DFT results

| crystal | system | theory | remark | result |
|---|---|---|---|---|
| Cu segregant at the coincidence interface between Mo(110) and β-Si3N4(0001) | most stable interstitial site, one solute atom per 1.05 nm², matched at 15:2 surface cells, rotated by 19.5°, Si3N4 strained by 3.6% and 1.5% | r2SCAN | not checked against measurements; an idealized interface, with no sites tried inside the Si3N4 | segregation energy ΔE_seg from a bulk Mo substitutional site (negative if bound) -0.43 eV |
| Ni at the coincidence-site interface joining Mo(001) to TiN(001) | substituting for Mo 1.8 Å from the interface plane, one solute atom per 0.79 nm², matched at 8:9 surface cells, rotated by 45°, TiN strained by -0.7% and -0.7% | r2SCAN | not checked against measurements; an idealized interface, with no sites tried inside the TiN | segregation energy ΔE_seg from a bulk Mo substitutional site (negative if bound) -2.74 eV |
| Sn solute atom at the Σ9 (114) symmetric tilt grain boundary about the [1-10] axis in body-centred cubic Mo | substituting for Mo 1.9 Å from the boundary plane, one solute atom per 0.84 nm² | r2SCAN | this method missed its lab check | segregation energy ΔE_seg from a bulk Mo substitutional site (negative if bound) -0.52 eV |
| Cl-segregated Mo(110)/wz-AlN(000-1) coincidence interface, N-terminated | substituting for Mo 0.9 Å from the interface plane, one solute atom per 0.84 nm², matched at 6:5 surface cells, rotated by 19.5°, AlN strained by 1.4% and -0.6% | r2SCAN | not checked against measurements; an idealized interface, with no sites tried inside the AlN | segregation energy ΔE_seg from a bulk Mo substitutional site (negative if bound) -2.21 eV |
| Re at the Mo(110)/Si-terminated 3C-SiC(111) coincidence interface | one solute atom per 0.84 nm², matched at 6:5 surface cells, rotated by 19.5°, SiC strained by 2.3% and 0.2% | PBEsol | not checked against measurements; an idealized interface, with no sites tried inside the SiC | min E_seg vs. substitutional solute in bulk Mo (E_seg < 0: segregation favored) -0.21 eV |